DFT results

[r²SCAN+rVV10] Hg2P2O7·2H2O (P-1): magnetic moment = 0.00 μB per atom
[DD-RSH-CAM with spin-orbit coupling] NaGeH2O (R-3m): calculated band gap = 2.72 eV
[rev-vdW-DF2] Zr2AsTe2 (R-3m): volume = 25.7 Å³ per atom
[r2SCAN] MoCd2MgO6 (R3): volume = 12.1 Å³ per atom
[r²SCAN+rVV10] KBaBiSb2 (Imm2): volume = 35.9 Å³ per atom
[r²SCAN+rVV10] CdCs2Br4 (P21/m): calculated least direct gap = 3.74 eV
[r2SCAN] ThLa3 (P4/mmm): density = 7.57 g/cm³, cohesive energy = 4.42 eV/atom, states at Fermi level = 1.417 per eV per atom
[r2SCAN] ordered BaHf0.5Zr0.5O3 (P4/mmm): magnetic moment = 0.00 μB per atom
[PBEsol] RePtAl2 (Fm-3m): volume = 13.8 Å³ per atom
[r2SCAN] AsP (Cmc21): electron effective mass = 0.40 electron masses
[r2SCAN] OsFeTcGe (F-43m): magnetic moment = 0.00 μB per atom
[r²SCAN+rVV10] Au2Mg2Sr3Te2 (R-3m): volume = 30.8 Å³ per atom
[HSE06] half-Heusler CdLiAs (F-43m): calculated least direct gap = 0.74 eV
[PBE] GaIrSi (F-43m): density = 9.71 g/cm³, energy above competing phases = 138 meV/atom, cohesive energy = 5.22 eV/atom, states at Fermi level = 0.58 per eV per atom
[r2SCAN] Ni2Si3P5 (Imm2): mean linear thermal expansion at 300 K in the full quasi-harmonic approximation by r2SCAN = 4.8 10⁻⁶/K, share of the positive part of the expansion at 300 K that modes with a negative Grüneisen parameter cancel, by r2SCAN = 23 %
[r2SCAN] Ca2LiBC2 (P42/mnm): volume = 15.4 Å³ per atom
[r2SCAN] Ga2CaSiO6 (P21/c): electron effective mass = 0.39 electron masses
[r2SCAN] Ni5LaH6 (P3m1): volume = 8.6 Å³ per atom
[r2SCAN] GaPdO2 (P63/mmc): density = 7.66 g/cm³, energy above competing phases = 22 meV/atom, cohesive energy = 4.58 eV/atom, states at Fermi level = 0.11 per eV per atom
[r2SCAN] ordered Na0.5Li0.5NiGe (P4mm): formation energy = -0.27 eV per atom
[r²SCAN+rVV10] MgGe2Se2 (P-3m1): volume = 23.5 Å³ per atom
[an optimally tuned hybrid (PBE-based)] Rb2IO6N (Cm): tuned share of exact exchange at short range = 27.6 %, spread of the Wannier function that it's tuned on = 2.42 Å²
[r²SCAN+rVV10] Tl9Te7 (I4/m): density = 8.86 g/cm³, energy above competing phases = 33 meV/atom, cohesive energy = 2.69 eV/atom, states at Fermi level = 0.36 per eV per atom
[r²SCAN+U] Bi2NiMnO6 (R3): magnetic moment = 0.50 μB per atom; vs experimental value: Bi2NiMnO6 (monoclinic double perovskite, C2): saturation moment per atom 0.41 μB (ceramic, 5 K, magnetic hysteresis loop)